Simulation summary

DFT (r2SCAN) gives BaBiO₆SbSr (space group F4̄3m) a d_NN(Sb–O) of 1.98 angstrom, a d_NN(Bi–O) of 2.28 angstrom, a d_NN(Ba–O) of 3.02 angstrom and a d_NN(Sr–O) of 3.02 angstrom.